DFT results

| compound | symmetry | method | result |
|---|---|---|---|
| CoZr6Cl15 | Im-3m, no. 229 | HSE | calculated band gap 1.85 eV |
| VMnIr6 | P4/mmm, no. 123 | r²SCAN | colour CIELAB (L*) 86; colour CIELAB (a*) 0.00; colour CIELAB (b*) -1; colour CIELAB (C*) 1 |